Computed values

r²SCAN+rVV10 gives a surface Mo atom (bonded to 10 Mo, and to F and B of the adsorbate; 0.1 Å above the adsorbate-free surface's top heavy atom; one of 3 alike) beside intact adsorbed BF3 on bare Mo(110) (coverage 0.89 per nm²) a shortest Mo–Mo bond length of 2.70 Å, a Mo-Mo bond length (max) of 3.17 Å, a molybdenum–fluorine bond distance to the adsorbate of 2.34 Å and a molybdenum–boron bond distance to the adsorbate of 2.57 Å.